compound, space group, system, theory, result
intermetallic ZrCoPt2, No. 139, -, DFT (LDA), average DOS within approximately ±0.2 eV of the Fermi level 0.918 states/eV per atom; Fermi velocity averaged over the Fermi surface 2.476 10⁵ m/s; spin polarization near the Fermi level -57.69 %; largest local magnetic moment (spin contribution) 1.273 μB
CaYS2 (calcium yttrium sulfide), No. 123, "(110) surface, 8.3 Å thin film", DFT (LDA), average DOS within approximately ±0.2 eV of the Fermi level 0.276 states/eV per atom
intermetallic Co2Ni, -, "(001)-cut slab, ~10 Å thick ({100} of the parent cubic lattice)", DFT-r2SCAN, average DOS within approximately ±0.2 eV of the Fermi level 0.823 states/eV per atom; largest local magnetic moment (spin contribution) 2.009 μB
(100)-oriented intermetallic Co3Pt4Ni surface, No. 139, 7.5 Å thin film, HISS, average DOS within approximately ±0.2 eV of the Fermi level 0.245 states/eV per atom; spin polarization near the Fermi level -34.74 %; largest local magnetic moment (spin contribution) 2.727 μB